First-principles data

Compound & Space group & Case & Method & Result \\
\hline
rhombohedral Ba2Zn3Ag & R-3m & - & r²SCAN & formation enthalpy -0.11 eV per atom \\
tetragonal LaIrGe & P4/nmm & - & HSE & C44 36.05 GPa; Voigt-Reuss-Hill Poisson ratio ν_VRH 0.199; polycrystalline longitudinal sound velocity 3.701 km/s; speed of sound (shear waves, polycrystal) 2.270 km/s; Debye temperature from elastic constants 264.6 K \\
tetragonal MgCoB & P4/nmm & - & HSE & calculated band gap 0.00 eV \\
gamma-TiAl & P4/mmm & uniaxial [001] strain of -1% & PET-MAD-S 1.6 (machine-learned potential) & softest optical mode frequency at q = 0 (negative if unstable) 295.3 cm^-1 \\